Simulation summary

tetragonal Sc4AsS3 in I4/mmm, No. 139 / r2SCAN+rVV10 / magnetic moment 0.00 μB/atom